When H_i in cuprite (Cu2O) (charge 0, D2d symmetry) is calculated with RPBE at r2SCAN's lattice, the mean H–Cu distance (defect H to 4 Cu neighbours) is 1.835 Å.